With PW6B95-D3(BJ)//ωB97X-D3(BJ), we obtain for gas-phase ligand exchange between SiHCl₃ and SiH₂I₂ to form SiCl₃I and SiH₃I (remark: not checked against measurements) a 298 K reaction enthalpy of 8.8 kJ mol⁻¹.